Calculated properties

According to HSE06, a C atom (bonded to 4 Si at 1.85 to 1.92 Å; 3.2 Å from the defect's centre; 1.4 Å into the 4H-SiC from the interface at the Si face (0001) of 4H-SiC) at Si on C's site (charge +1; spin moment 1 μB; 1.2 Å into the 4H-SiC from the interface at the Si face (0001) of 4H-SiC) in a stack of SiO2/4H-SiC (polar faces) (remark: one small model of the interface) has a ground-state C partial charge from intrinsic atomic orbitals of -1.06 e.